orthorhombic Cs2Cu4ClF11 [Pnn2] by r²SCAN -> volume per atom 15.6 Å^3/atom
monoclinic Li2FeVO4 [Cm] by r²SCAN -> volume per atom 8.7 Å^3/atom
triclinic barium zirconium selenide [P-1] by r2SCAN+rVV10 -> volume per atom 29.6 Å^3/atom
orthorhombic Li2ZnB2O5 [C222_1] by r²SCAN -> volume per atom 8.0 Å^3/atom